Simulation summary

Formula & Symmetry & System & Theory & Remark & Surface energy γ [J m⁻²] & measured \\
\hline
wurtzite CuCl (11-20) & P63mc & 7.5 Å thin film & PET-OMAD-S (machine-learned potential) & - & 0.0 & - \\
CdHgTe2 & Pmc21 & (110) surface, 4.0 Å film & DFT (PBEsol) & - & 0.2 & - \\
rock-salt AlN (001) & - & 16.2 Å thin film & DFT-LDA & doubtful: it includes the strain energy of another functional's geometry & 1.7 & - \\
hcp Rh & P63/mmc & (0001) surface, 6.6 Å film & MEAM (force field) & - & 2.5 & - \\
trigonal Pt3NiAl6 (11-20) & P3m1 & 8.3 Å thin film & DFT (PBEsol) & - & 1.7 & - \\
VNbO4 & I-4m2 & (100) surface, 7.7 Å film & DFT (PBE) & doubtful: it includes the strain energy of another functional's geometry & 0.6 & - \\
cubic SnTe (001) & - & 15.7 Å thin film & rSCAN & doubtful: it includes the strain energy of another functional's geometry & 0.2 & - \\
trigonal TaMoN2 (10-10) & P-3m1 & 7.5 Å thin film & DFT (PBEsol) & - & 2.4 & - \\
Mn3Ga & P63/mmc & (0001) surface, 4.0 Å film & PET-OMat-S (machine-learned potential) & - & 1.6 & - \\
cubic SrBi3 (111) & Pm-3m & 11.5 Å thin film & vdW-DF-cx & - & 0.6 & - \\
trigonal PdCo2Si6 (10-11) & P-3m1 & 6.2 Å thin film & MACE-MPA-0 (machine-learned potential) & - & 1.2 & - \\
fcc Co (001) & - & 15.7 Å thin film & DFT (PBEsol) & - & 3.0 & Co (Fm-3m): mean surface energy 2.282 J/m² (high temperature, near melting point) \\
Nb (110) & - & 18.5 Å thin film & DFT (PBE) & doubtful: it includes the strain energy of another functional's geometry & 2.1 & Nb (Im-3m): mean surface energy 2.1 J/m² (high temperature, printed temperature unit doubtful) \\
cubic Te (001) & Pm-3m & 16.0 Å thin film & DFT (PBE) & - & 0.2 & - \\
4H-ZnS (11-20) & - & 5.7 Å thin film & PET-MAD-S 1.6+D3(BJ) (machine-learned potential) & - & 0.7 & - \\
orthorhombic In5P2Sb3 (100) & Imm2 & 6.6 Å thin film & r2SCAN meta-GGA & - & 0.5 & - \\